DFT results

When trigonal GaBN2 (P3m1) ((0001) biaxial strain, ε = +2%) is calculated with DFT-PBEsol, the ε⊥ (normal to the (0001) plane) is -0.623 %.